DFT results

We ran r²SCAN on LaPt6Ge3Si in P-6m2, No. 187 and found that its formation energy from the elements is -0.75 eV per atom.
We ran r²SCAN+rVV10 on Rb2NaInCl6 in Fm-3m, No. 225 and found that its average atomic basin volume of rubidium from Bader analysis is 29.6 Å³, its average atomic basin volume of sodium from Bader analysis is 8.3 Å³, its average atomic basin volume of indium from Bader analysis is 13.1 Å³ and its average atomic basin volume of chlorine from Bader analysis is 32.7 Å³.